With rev-vdW-DF2, we obtain for the band of the in-plane vibration of H bonded to three Ru (the lower in wavenumber of 2 such; one mode per cell) at the reacting site after the step BH3 → BH2* + H* on bare Ru(0001) (1.0 nm² cell) (remark: such values missed their lab check in r2SCAN+rVV10; the product may have lower forms) a harmonic wavenumber of 676 cm-1.
Calculations on the B(Si)-Se(Si) associate in diamond cubic silicon (charge 0, spin 1/2, about Cs symmetry, nucleus: Se with 1 B at 2.38 Å and 3 Si at 2.51 to 2.54 Å, part of the defect, 2.53 Å from the atom with the most spin) with HSE06 (remark: probably depends on the cell's size; the isotropic part lacks core polarization; in a test radical the isotropic part was over 25% off the all-electron value) yield a principal ⁷⁷Se hyperfine value (smallest in size) of 1582 MHz, a principal ⁷⁷Se hyperfine value (middle in size) of 1587 MHz and a principal ⁷⁷Se hyperfine value (largest in size) of 1592 MHz.
With r2SCAN+rVV10, we obtain for one tungsten adatom on a 1×1 commensurate molybdenum overlayer two atomic layers thick on Ta(110) (remark: not checked against measurements; the added element's arrangement is assumed) a hopping diffusion barrier in the easiest direction of 0.817 eV.
With r2SCAN with a full core hole, we obtain for an O atom (neighbours Ga at 1.91 Å (which has 4 O), In at 2.11 Å (5 O), In at 2.26 Å (6 O), In at 2.30 Å (6 O)) in amorphous indium gallium zinc oxide with an atomic ratio of In:Ga:Zn = 10:1:1 (defect-free, quenched sample 6, 1 eV broadening, energy scale calibrated to ZnO's measured peak) (remark: such values missed their lab check; a learned potential made the glass) an onset of the O K-edge absorption (where the cross-section reaches 0.25 Mb) of 532.05 eV, a centroid of the O K-edge absorption (over 528 to 548 eV) of 538.41 eV, a peak energy of the O K-edge absorption (1st of 2 peaks) of 533.8 eV and a peak energy of the O K-edge absorption (2nd of 2 peaks) of 537.8 eV.
With r2SCAN with semicore states, we obtain for a Zn atom (bonded to 4 O at 1.92 to 2.03 Å) in amorphous GaZnO_x (Ga/Zn = 1/5) (defect-free, quenched sample 6) (remark: such values missed their lab check; a learned potential made the glass) a quadrupole coupling C_Q of ⁶⁷Zn of 11.9 MHz.
With DD-PBE0 on HSE06 geometries, we obtain for the N(O)-Si(La) associate in A-lanthana (charge -1, spin 1/2, on the O site with 4 La at a mean 2.39 Å, about C1 symmetry, nucleus: Si with 3 O at 1.67 to 1.71 Å, 1 N at 1.70 Å and 1 La at 3.16 Å, part of the defect, 3.92 Å from the atom with the most spin) (remark: this charge is never the stable one; the cell is far too small for this state) a net spin on the atom (in its Voronoi cell) of 0.004 electrons.
Calculations on Fe_Ga near the a-Al2O3/a-InGaZnO4 interface (0.4 Å into the amorphous InGaZnO4 from interface 2, at a site bonded to 5 O) with HSE06 (remark: one site in one model) yield an effective correlation energy U (charge 0) of 1.78 eV.
Calculations on an O atom (bonded to 2 In, 1 Ga and 1 Zn; 3.79 Å from the defect) at an O vacancy with one H 2.0 Å away (charge -1; as H on metal; the missing O was bonded to 3 In and 1 Ga; the metals nearest to the vacant site are Ga at 1.8 Å, In at 1.8 Å, In at 2.2 Å, In at 2.4 Å and Ga at 3.8 Å) in amorphous indium gallium zinc oxide with an atomic ratio of In:Ga:Zn = 3:2:1 with LAK on r2SCAN geometries (remark: such values missed their lab check; a learned potential made the glass; it may ionize in a larger cell; metals trap two of the electrons, and in HSE06 such forms are almost never as stable as charge +1) yield a quadrupole coupling C_Q of ¹⁷O of -2.67 MHz.